DFT results

When the elementary step HCN* → CH* + N* on the Si-terminated (011) surface of PtSi (axes b < a < c) is calculated with RPBE//rev-vdW-DF2 (remark: the surface itself rearranges; a much lower path may exist), the intrinsic activation energy of the surface step, from the adsorbed reactant is 2.25 eV and the apparent activation energy relative to the gas-phase reactant is 1.49 eV. When an isolated slab with 6 metal-atom layers built from bulk P42/nmc ZrO2 in the (101) orientation (indexed on a 3.6 × 3.6 × 5.2 Å cell, bare, doped with 1 Al for Zr and 1 interstitial H per 45 Å² cell, dopants in the outermost cation layer) is calculated with r2SCAN+rVV10 (remark: not checked against measurements), the avg. effective CN of Al is 4.7, the average Al bond length is 1.861 Å, the average Bader effective charge of Al is 2.50 e, the minimum Al–H distance is 4.26 Å and the mean change in the vectors of bonds distant from the dopant sites is 0.03 Å.